formula; space group; system; method; volume [Å³/atom]
CuClI; P1̄; P1̄ atomic arrangement with 54% mixed pairs; DFT (PBEsol); 25.6